{"compound": "Ti2W2CN", "space_group": "Imm2, #44", "method": "optB88-vdW", "computed band gap [eV]": 0.00}
{"compound": "ScVO4", "space_group": "P2/c, #13", "system": "-1.6% [010] uniaxial strain", "method": "DFT (r2SCAN)", "energy relative to the unstrained cell [meV/atom]": 1.125, "uniaxial stress, positive in tension [GPa]": -2.203}